* orthorhombic MgCdZnS3 (magnesium cadmium zinc sulfide) in Imm2, (0 1 0) face, 7.9 Å thin film: MS2 ionization energy 6.22 eV
* trigonal CdMgSSe(11-20) surface in P3m1, 6.3 Å thin film: GGA-PBEsol ionization energy 6.13 eV
* Cs2SnHg2Te4 in C2/m, (010) surface, 9.4 Å film: sX-LDA ionization energy 4.17 eV
* thenardite-type Cd2SiO4(0 0 1) surface, 11.8 Å thin film: GGA-PBEsol ionization energy 6.83 eV